Computed values

α-cristobalite SiO2(101) slab bearing 4.9 single silanols (≡Si-OH) per square nanometer of surface, band of the O-H stretch of weakly hydrogen-bonded OH bonded to Si and Zn (one mode per cell) at the reacting site before the step Zn-O-H* + HfCl4 → Zn-O-HfCl3* + HCl (earlier: ZnMe2 binds at O-H and loses Me as CH4, then H2O replaces the grafted group's Me with OH, releasing CH4), 1.6 nm² cell
functional: r2SCAN+rVV10
remark: such values missed their lab check in r2SCAN+rVV10; rough for a hydrogen-bonded group
anharmonic wavenumber estimated from a Morse potential: 3475 1/cm

OH-terminated amorphous InGaZnO4 (6.9 OH nm⁻²), band of the O-H stretch of weakly hydrogen-bonded OH bonded to Ga (one mode per cell) at the reacting site before the step O-H* + WF6 → O-WF5* + HF, 1.2 nm² cell
functional: r2SCAN+rVV10
remark: such values missed their lab check in r2SCAN+rVV10; one small patch, and a learned potential made the glass; rough for a hydrogen-bonded group
anharmonic wavenumber estimated from a Morse potential: 3491 1/cm